methylated a-SiO2 representing SiOCH, with surface densities of 2.8 nm⁻² for Si-CH3 and 1.4 nm⁻² for OH, reaction [C2H3O2]* + Ru(EtCp)2 → EtCp* + [C2H3O2]Ru(EtCp) (Ru(EtCp)2 = bis(ethylcyclopentadienyl)ruthenium) at a full inhibitor layer of acetic acid (bound by AcOH + OH* → C2H3O2* + H2O; 0.7 per nm²), 1.45 nm² of surface per supercell
functional: rev-vdW-DF2//r2SCAN+rVV10
remark: not checked against measurements; a higher saddle may lie on the way; from a constrained structure, not a true saddle; one patch of a glass that a learned potential made; the slab may have a lower form
ETS − E(separated reactants): 2.39 eV
ETS − EIS, with the adsorbed state as initial state (IS): 3.01 eV

amorphous InGaZnO4 with a surface OH density of 6.9 nm⁻², surface Ga atom (bonded to 4 O, and to F of the adsorbate; 1.1 Å below the adsorbate-free surface's top heavy atom) beside the adsorbed product of the step O-H* + WF6 → O-WF5* + HF, surface coverage 0.86 nm⁻²
functional: r2SCAN on r2SCAN+rVV10 geometries
remark: one small patch, and a learned potential made the glass; the surface is metastable, as it has a lower form; the product may have lower forms
atoms-in-molecules (AIM) charge on Ga in the ground state: 1.97 e
QTAIM charge of Ga in the presence of the core hole, including the hole's charge: 2.38 e